Computed values

PBEsol on HSE06 geometries predicts that fluorine in an interstitial position complexed with vanadium replacing silicon in 4H-CSi (P6_3mc, No. 186) (4H polytype, charge -1, spin 1/2, on the hexagonal site of Si, about Cs symmetry, nucleus: Si with 4 C at 1.84 to 1.89 Å, 3.11 Å from the atom with the most spin, mean of 2 alike) (remark: a mean over unlike nuclei or directions; the isotropic part lacks core polarization) has an isotropic HFCC of ²⁹Si of -21.8 MHz and an anisotropic part b of the silicon-29 hyperfine interaction (where A∥ = a + 2b) of -0.85 MHz.